DFT results

According to Ziman's formula (on r2SCAN's electron-phonon coupling, with PBEsol's spin-orbit correction), Hf3Ru2 in I4/mmm, No. 139 (spin-orbit: if heavy) has a temperature coefficient of resistivity (TCR) due to electron-phonon scattering at 300 K of 0.354 % per K.
At the strained cells' stresses (r2SCAN+rVV10) level, MgIn2GeN4 in I-42m shows a longitudinal modulus used as AMSET input of 244 GPa.